1. free-standing (001) slab of polar orthorhombic (Pca21) HfO2 with 12 cation layers, polar axis along c, 1×2 supercell, 1 O²⁻ transferred from the negative to the positive surface per 52 Å²: r2SCAN+rVV10 (remark: the same calculation in HSE06 missed its lab check; the k-mesh can miss a band edge) ionisation energy (from the bulk band edge, polarization's positive face) 7.79 eV, ionisation energy (from the bulk band edge, polarization's negative face) 7.74 eV
2. a-SiO2 functionalized with OH at 4.1 groups/nm², O atom (bonded to O and Si of the surface) of adsorbed atomic O, coverage = 0.69/nm2: r2SCAN ΔSCF on r2SCAN+rVV10 geometries (remark: its lab check passed, but had no case like this; one small patch, and a learned potential made the glass; the surface is metastable, as it has a lower form; a bond of the surface opens) initial-state part of the O 1s shift (relative to the substrate's own line) 1.64 eV
3. rupture of the Si–O bond of the HSQ model compound SiH2(OSiH3)–OSiH3 by the OH⁻ anion in aqueous media, 3 added explicit waters, c(etchant) = 1 mol/L, along the associative path: B3LYP-D4/C-PCM (remark: this method missed its lab check) Gibbs energy rise at 25 °C (between the two points that set ωB97M-V's barrier) 47.7 kJ/mol
4. an intermediate of the gas-phase reaction RuCp2 + Si(OH)3(Si(OH)3) → Ru(Si(OH)3)Cp + Si(OH)3(cyclo[CHCHCHCHCH]), singlet, whose only reacting bonds are the old Ru-C and the new Ru-Si; second reactant: a molecular model of an oxygen vacancy, which is an Si-Si bond; surface modeled: silica: r2SCAN-D4//ωB97X-D3(BJ) (remark: not checked against measurements) enthalpy at 298 K relative to the separated reactants -4.5 kJ/mol